* baddeleyite (zirconia), Ti_Zr center, charge +2, spin 1, about C1 symmetry, nucleus: Ti with 7 O at 1.89 to 2.17 Å, part of the defect, 2.11 Å from the atom with the most spin: PBEsol on HSE06 geometries (remark: transition-metal guests' couplings missed their lab check; a lower, rearranged state exists; the orbital term is left out, and may be large) axial component of the ⁴⁷Ti hyperfine tensor, (A∥ − a_iso)/2 -0.06 MHz
* rutile titanium dioxide [P4_2/mnm], Al_Ti–V_O complex, charge 0, spin 1/2, about C1 symmetry, nucleus: Ti with 6 O at 1.86 to 2.04 Å, 2.8 Å from the atom with the most spin: PBEsol on HSE06 geometries (remark: hardly checked against measurements for such a metal; the orbital term is left out, and may be large) axial component of the ⁴⁷Ti hyperfine tensor, (A∥ − a_iso)/2 3.01 MHz
* beta-silicon nitride [P6_3/m], Ti_i center, charge 0, spin 1, about Ci symmetry, nucleus: Ti with 6 N at 2.44 to 2.46 Å and 6 Si at 2.71 to 2.81 Å, part of the defect and with the most spin: r²SCAN on HSE06 geometries (remark: transition-metal guests' couplings missed their lab check; this charge is never the stable one; the orbital term is left out, and may be large; in a test radical the isotropic part was over 25% off the all-electron value) axial component of the ⁴⁷Ti hyperfine tensor, (A∥ − a_iso)/2 3.25 MHz
* baddeleyite-type hafnium oxide, Ti_Hf center, charge +1, spin 1/2, about C1 symmetry, nucleus: Ti with 7 O at 1.88 to 2.24 Å, part of the defect, 2.07 Å from the atom with the most spin: r²SCAN on HSE06 geometries (remark: transition-metal guests' couplings missed their lab check; the orbital term is left out, and may be large; in a test radical the isotropic part was over 25% off the all-electron value) axial component of the ⁴⁷Ti hyperfine tensor, (A∥ − a_iso)/2 -0.26 MHz
* wurtzite GaN [P63mc], interstitial Ti, charge +3, spin 1/2, about Cs symmetry, nucleus: Ti with 6 N at 1.83 to 2.68 Å and 5 Ga at 2.46 to 2.58 Å, part of the defect and with the most spin: DD-PBE0 on HSE06 geometries (remark: transition-metal guests' couplings missed their lab check; the orbital term is left out, and may be large) axial component of the ⁴⁷Ti hyperfine tensor, (A∥ − a_iso)/2 14.3 MHz
* sinoite (disilicon dinitride oxide), Ti_Si center, charge -2, spin 1, about C1 symmetry, nucleus: Ti with 1 O at 1.91 Å and 3 N at 2.05 to 2.08 Å, part of the defect and with the most spin: PBEsol on HSE06 geometries (remark: transition-metal guests' couplings missed their lab check; this charge is never the stable one; the ground state is unsure; the orbital term is left out, and may be large) axial component of the ⁴⁷Ti hyperfine tensor, (A∥ − a_iso)/2 5.80 MHz
* diamond cubic silicon [Fd-3m], Ti_Si center, charge -1, spin 1/2, about D2d symmetry, nucleus: Ti with 4 Si at 2.50 Å, part of the defect and with the most spin: PBEsol on HSE06 geometries (remark: transition-metal guests' couplings missed their lab check; sensitive to the k-mesh; the orbital term is left out, and may be large) axial component of the ⁴⁷Ti hyperfine tensor, (A∥ − a_iso)/2 4.69 MHz